Simulation summary

Formula & Symmetry & System & Theory & Remark & Result & measured \\
\hline
trigonal HfVS4 & No. 164 & - & HSE06+D3(BJ) & - & D(E) averaged from about 0.4 eV below to about 0.4 eV above E_F 0.053 states/eV per atom; spin polarization around the Fermi energy 68.96 %; maximum local spin moment 1.193 μ_B & - \\
tetragonal Ca2YAg & No. 99 & neutral Ag-site vacancy, 32 atoms per supercell, pure elements as reference & HSE06 & doubtful: it includes the strain energy of another functional's geometry & formation energy 1.27 eV & - \\
rhombohedral HfSn2Se6 & No. 148 & sheet, layer number N = 1 & HSE06+D3 & - & nearest-neighbor distance averaged over all atoms 2.694 angstrom; thickness between the outermost atoms 3.129 angstrom; a 6.590 angstrom & - \\
orthorhombic SrSnO3 & No. 74 & vanadium-for-Sn substitution, 1/6 substitution & DD-RSH-CAM & doubtful & calculated widest band gap in the vicinity of the Fermi level 5.511 eV & undoped SrSnO3 (Pnma): band gap 3.93 eV \\
tetragonal V7Sn & No. 139 & - & LDA & doubtful: it includes the strain energy of another functional's geometry & enthalpy of formation 0.01 eV/atom & - \\
triclinic Mg2Zn3S3O2 & No. 1 & - & r²SCANh & - & cell volume per atom 16.4 Å3/atom & - \\
tetragonal Nb2Fe & No. 139 & neutral Fe-site vacancy, cell size N_atoms = 27 & PBEsol+DMFT & - & long-time d-shell moment in the paramagnet (maximum over sites) 0.758 μ_B; highest instantaneous on-site magnetic moment of the d electrons 1.896 μ_B & - \\
orthorhombic PtGeTe(010) surface & No. 29 & 12.6 Å thin film & r2SCAN & - & E_surf 0.58 J m-2 & - \\
orthorhombic SrAuGa2Sn(100) surface & No. 44 & 8.7 Å thin film & LDA & doubtful: it includes the strain energy of another functional's geometry & E_surf 0.91 J m-2 & - \\
tetragonal MgAg2AsS4 & No. 82 & neutral As-site vacancy, 32 atoms per supercell, pure elements as reference & LDA & doubtful: it includes the strain energy of another functional's geometry & formation energy 2.86 eV & - \\
tetragonal V4MoAl & No. 123 & neutral C interstitial, cell size N_atoms = 24 & r2SCAN & - & max. displacement of host atoms 0.327 angstrom & - \\
tetragonal Y4InSe2S & No. 139 & - & HSEsol & - & cell volume per atom 23.9 Å3/atom & - \\
hexagonal Ru5Pt(11-20) surface & No. 187 & 8.1 Å thin film & HSE06 & - & D(E) averaged from about 0.2 eV below to about 0.2 eV above E_F 0.852 states/eV per atom & - \\
orthorhombic ZrGeSSe3 & No. 36 & Ta-for-Zr substitution, 1/6 substitution & MACE-MPA-0+D3(BJ) (machine-learned potential) & - & energy of substitution 1.60 eV & - \\
Sc4S & R-3m & - & r²SCAN-L & doubtful: it includes the strain energy of another functional's geometry & enthalpy of formation -0.75 eV/atom & - \\
Sr8Pt4Cu12PbAs15 & I-4m2 & - & r2SCAN & - & a 8.783 angstrom; length of lattice vector c 19.98 angstrom & - \\